Calculations on a surface N atom (bonded to 2 H and 2 Si; donating 2 H bonds to O; 1.3 Å below the adsorbate-free surface's top heavy atom) beside intact adsorbed AlMe2Cl on β-Si3N4 (0001) facet functionalized with OH at 6.0/nm² and NH at 6.0/nm² (coverage 0.67 per nm²) with HSE06 ΔSCF on r2SCAN+rVV10 geometries (remark: its lab check passed, but had no case like this; the surface is metastable, as it has a lower form; a bond of the surface opens) yield a N 1s core ionization energy (relative to the vacuum level of the surface with no adsorbate, calibrated using one experimental peak) of 405.42 eV and a ΔEB(N 1s) relative to the substrate line of 2.52 eV.
With r2SCAN ΔSCF on r2SCAN+rVV10 geometries, we obtain for an N atom (in C2H6N; bonded to 2 C, and to Ge of the surface) of the adsorbed product of the step SiH(NMe2)3 → SiH(NMe2)2* + NMe2* on bare Ge(100), with buckled dimers (p(2×2)) (coverage 0.78 per nm²) (remark: its lab check passed, but had no case like this; the product may have lower forms) a N 1s core ionization energy (relative to the vacuum level of the surface with no adsorbate, calibrated using one experimental peak) of 402.47 eV.
With r2SCAN ΔSCF on r2SCAN+rVV10 geometries, we obtain for an N atom (bonded to 3 Si of the surface) of reacted NF3 (split into N (on Si) and 3 × F (on Si)) on Si(100)-(2×1), with one F on each dimer atom (coverage 0.85 per nm²) (remark: other products may be lower) a N 1s core ionization energy (relative to the vacuum level of the surface with no adsorbate, calibrated using one experimental peak) of 404.02 eV.
Calculations on an N atom (bonded to 5 Ti at 2.10 to 2.18 Å and 1 Hf at 2.17 Å; 3.0 Å from the defect's centre; in the electrode's outer plane) at an N vacancy (in the electrode's outer plane) in a stack of monoclinic HfO2(010) between TiN(001) electrodes with r2SCAN ΔSCF (remark: atoms' shifts narrowly missed their lab check; one small model of the interface; the stack has a lower, rebuilt form) yield a N 1s XPS peak position in binding energy (EF = 0, calibrated to one measured peak) of 397.38 eV and a N 1s BE shift vs. the mean BE inside the defect-free electrode of 0.35 eV.